Calculated properties

Q: What does PBE+D3(BJ) give for InGaSe2 in R3m, rhombohedral (+3.6% uniaxial strain along [11-20], other dimensions held)?
A: The mean distance to the nearest neighbour is 2.576 Å, the shortest distance from Ga to its first shell of neighbours is 2.521 Å and the longest distance from Ga to its first shell of neighbours is 2.625 Å.

Task: estimate the DFT-PBE result for In4AlGa3N7As in Pm, monoclinic.
Answer: density 6.056 g/cm³, mean distance to the nearest neighbour 2.049 Å, lattice constant a 8.178 Å, lattice constant b 3.457 Å, lattice constant c 8.431 Å and β of the conventional cell 92.68 °